Calculated properties

- Rh(CO) adsorbed on the AlCl-precovered (4.9 nm⁻²), Al/Rh-terminated RhAl(110) surface, supercell area of 1.01 nm²: r2SCAN+rVV10//rev-vdW-DF2 (remark: the same calculation in rev-vdW-DF2 missed its lab check on clean surfaces) E_form using solid Rh and CH4, H2O and H2 gases as references 0.07 eV, ΔE_ads relative to the clean surface (positive = weaker adsorption) -1.85 eV
- atomically adsorbed oxygen on the Si termination of tetragonal WSi2(112) after preadsorption of 16.9 Si atoms per nm², supercell area of 1.24 nm²: r2SCAN+rVV10//rev-vdW-DF2 (remark: the same calculation in rev-vdW-DF2 missed its lab check on clean surfaces; the surface itself rearranges; the layer rearranges into a lower form than its reference; the layer has a lower arrangement that the search missed) formation energy relative to H2O(g) and H2(g) -1.77 eV